Computed values

[r²SCAN] K3CmSi2O7 (space group P63/mmc): hole effective density of states (Nv) at 300 K = 5.2e+20 cm⁻³, valence-band separation Ev1 − Ev2 within the VBM spin channel = 0.00 eV, energy spacing ΔE between the α- and β-spin valence-band tops = 0.90 eV
[r2SCAN+rVV10] SnSb2Te3 (space group P-3m1), 119Sn Mössbauer spectrum: isomer shift at Sn nuclei (CaSnO3 or SnO2 standard) = 2.92 mm/s, QS(Sn) = -0.04 mm/s, principal EFG component Vzz at the Sn site = 0.47 ×10²¹ V/m², EFG asymmetry (Sn) = 0.00
[r2SCAN+U] CuMo3O10·H2O (space group Pnma, orthorhombic): net magnetization = 0.0 μ_B/atom
[r2SCAN+rVV10 shifted to the HSE06 gap] LiSrBrCl2 (space group P21/m): direct absorption onset at α = 1 μm⁻¹ = 6.60 eV, calculated absorption onset energy minus bandgap = 0.22 eV, direct absorption onset at α = 10 μm⁻¹ = 6.96 eV, linear absorption coefficient (direct transitions, 589 nm) = 0.00 per μm, maximum theoretical PV efficiency for a 0.5-micrometer-thick absorber (direct absorption only) = 0.0 %
[r2SCAN + SOC] ordered K2.5Na0.5OBr (space group Amm2, orthorhombic): spin-orbit-induced spin splitting in the valence band = 0.00 meV, k-linear spin-splitting coefficient of the valence band = 0.06 eV Å, spin splitting ΔCB = 0.00 meV
[r2SCAN+rVV10] BaAg2InTe4 (space group I-42m, tetragonal): principal EFG component Vzz at the Ag site = 9.23 ×10²¹ V/m², EFG asymmetry (Ag) = 0.00, principal EFG component Vzz at the Ba site = -1.64 ×10²¹ V/m², EFG asymmetry (Ba) = 0.00, magnitude of e²qQ/h at the Ba site = 9.34 MHz, highest nuclear quadrupole resonance frequency of barium = 4.67 MHz
[r2SCAN+rVV10] LiGa4I5 (space group I4): mean atomic volume = 33 A^3/atom
[r²SCAN] Ca2Pt4Al3Si (space group P-4m2): real relative permittivity (n² − k²) at 633 nm = -12, imaginary dielectric function ε2(633 nm) = 14
[r²SCAN] Au6GeBi2 (space group P-3m1, trigonal): ε2 at 3 eV excluding the intraband (Drude) term = 13, ε2 at 5 eV excluding the intraband (Drude) term = 6.1
[r²SCAN] Cu2AgZn (space group Pmmn, orthorhombic): CIELAB lightness L* = 93, a* = 0.00, b* = 14, metric chroma C*ab = 14
[r²SCAN] Sc2CO (space group R-3m, rhombohedral): B0 = 173 GPa
[r2SCAN+rVV10] Na3Pm2YSe6 (space group C2/m, monoclinic): electron effective mass mn* (density of states) = 1.3 m_e, electron effective density of states (Nc) at 300 K = 3.6e+19 cm⁻³, energy offset of the second conduction band from the first = 0.36 eV, hole effective mass = 1.0 m_e, hole DOS effective mass = 2.0 m_e, hole effective density of states (Nv) at 300 K = 7.1e+19 cm⁻³